diffusion of the Al vacancy along the Σ7 (321)[-111] symmetric tilt grain boundary in CsCl-type RuAl | r2SCAN meta-GGA (remark: not checked against measurements; not relaxed in its magnetic state) | E_segr vs the same defect in bulk RuAl (<0 = bound) -1.51 eV